1. detachment of PF from surface-bound Mo(PF), with both PF and Mo staying adsorbed, on Mo(110): harmonic transition-state theory on RPBE//rev-vdW-DF2 log10(kf/s⁻¹) at 200 °C 4.5, log10(kf/s⁻¹) at 300 °C 5.9, log10(kf/s⁻¹) at 400 °C 6.9, log10 of the reverse rate constant in s⁻¹ at 300 °C, per site at unit coverages 5.8
2. the reaction Ru(EtCp)(dmpd)* → Ru(dmpd)* + (EtCp)* on Ru(0001) precovered with 1.3 (EtCp) per nm², 1.59 nm² cell, dmpd: 2,4-dimethylpentadienyl: harmonic transition-state theory on RPBE//rev-vdW-DF2 (remark: DFT didn't follow the whole path; the saddle is mainly another motion than the bond's breaking; may be too fast, as any rise to the separated fragments isn't counted; the reactant is unbound in this method, so this means little) log10(kf/s⁻¹) at 200 °C -2.3, log10(kf/s⁻¹) at 300 °C 0.3, log10(kf/s⁻¹) at 400 °C 2.2
3. cyclo[CCCH2CH2CCHCH2CH]* + O* → cyclo[CCCH2CHCCHCH2CH]* + OH* on Ir(111): harmonic transition-state theory on RPBE//rev-vdW-DF2 (remark: the barrier may be too low, as DFT didn't follow the whole path) log₁₀(k1/s⁻¹), forward step, per site with θ = 1 for each adsorbed reactant, T = 200 °C -2.3, log₁₀(k1/s⁻¹), forward step, per site with θ = 1 for each adsorbed reactant, T = 300 °C 0.4, log₁₀(k1/s⁻¹), forward step, per site with θ = 1 for each adsorbed reactant, T = 400 °C 2.3, log10 of the reverse rate constant in s⁻¹ at 300 °C, per site at unit coverages 3.4
4. PFO(ads) → PF(ads) + O(ads) on the Rh(211) surface: harmonic transition-state theory on r2SCAN+rVV10//rev-vdW-DF2 (remark: the same calculation in rev-vdW-DF2 missed its lab check on barriers; the barrier may be too low, as DFT didn't follow the whole path; the slab's lower magnetic state isn't used) log10(kf/s⁻¹) at 200 °C 3.6, log10(kf/s⁻¹) at 300 °C 5.1, log10(kf/s⁻¹) at 400 °C 6.2, log10 of the reverse rate constant in s⁻¹ at 300 °C, per site at unit coverages 1.2